Within PBEsol+SOC, a neutral H interstitial defect in SrNiTeO6 (P312, no. 149) (27-atom cell) is found to have a total magnetic moment per cell of 1 μ_B, a max. atomic spin moment ms of 0.687 μ_B and a highest atom-resolved orbital moment mL in absolute value of 0.052 μ_B.

Within DFT-PBEsol, RbHgBiBr6 (11-20) (P312, no. 149) (11.0 Å film) is found to have an E_vac − E_VBM of 6.77 eV.

The (100) surface of LaPdCuSn2 (P21/m) (9.1 Å film) was studied in DFT (LDA), where its electronic DOS in a window of about ±0.2 eV centered on the Fermi energy equals 0.658 states/eV per atom.

Nb2CrFe3 (R-3m) was studied in PBEsol+DMFT, where its long-time d-shell moment in the paramagnet (maximum over sites) equals 0.410 μ_B, its maximum instantaneous local moment of a d shell equals 1.979 μ_B and its mass enhancement m*/m equals 1.428.

RuIrPd (11-20) (P3m1, no. 156) (5.4 Å film) was studied in r2SCAN+SOC, where its E_vac − EF equals 4.85 eV.

Within HSE12s, Sc5MoN6 (010) (C2/m, no. 12) (4.7 Å film) (remark: doubtful: it includes the strain energy of another functional's geometry) is found to have a γ_surf of 3.06 J m-2.

An isolated sheet of HfSnPtS6 (P312, no. 149) (1 layer) was studied in rVV10, where its E_vac − E_VBM equals 6.71 eV.

A neutral Pt-on-Ni antisite (site 3 of 3) in Fe2Pt3Ni3 (Pmmm) (32-atom cell, from the pure elements) was studied in DFT-PBEsol, where its energy of formation equals 0.22 eV.